Experiment gives NbO4Sb (Pna21) at ambient pressure a band gap of 3.1 eV (powder). At the HSEsol level, NbO4Sb in Cmmm, #65 (P = 12 GPa) shows a computed band gap of 0.29 eV.